Calculated properties

- Rh6CuAl5 (Cmmm): r²SCAN bulk modulus 215 GPa